Simulation summary

[HSE06] monoclinic Er2Te4O11 (space group C2/c): heat of formation = -1.86 eV/atom
[vdW-DF-cx] rhombohedral Ge2Te3 (space group R-3m): heat of formation = -0.04 eV/atom
[r2SCAN+D4] orthorhombic Ta3O7F (space group Cmmm): heat of formation = -3.21 eV/atom
[r2SCAN+U] GaMoO4 (space group I41md): heat of formation = -2.03 eV/atom
[r2SCAN] hexagonal BeSc2Si3 (space group P6/mmm): heat of formation = -0.58 eV/atom
[HSE06+D3] Ba(OH)I (space group P63mc): heat of formation = -2.03 eV/atom
[r2SCAN+rVV10] monoclinic In4K14O13 (space group P21/c): heat of formation = -1.57 eV/atom
[r2SCAN+rVV10] monoclinic GaBiS3 (space group P21/m): heat of formation = -0.58 eV/atom
[r2SCAN] monoclinic MoCrLaCaO6 (space group Pc): heat of formation = -2.87 eV/atom
[r2SCAN] orthorhombic Al4FeSm (space group Pmma): heat of formation = -0.40 eV/atom
[r2SCAN] Sr2ZnS3 (space group Pnma): heat of formation = -1.94 eV/atom
[vdW-DF3-opt2] BaCu (space group P63/mmc): heat of formation = -0.10 eV/atom
[r2SCAN+rVV10] monoclinic Tl2TeI6 (space group P21/c): heat of formation = -0.42 eV/atom
[r2SCAN+rVV10] HfSBr (space group Pmmn): heat of formation = -1.67 eV/atom
[r2SCAN] double perovskite OsSm2LiO6: heat of formation = -2.71 eV/atom
[r2SCAN+rVV10] tetragonal TiPb3O5 (space group P4/nmm): heat of formation = -1.89 eV/atom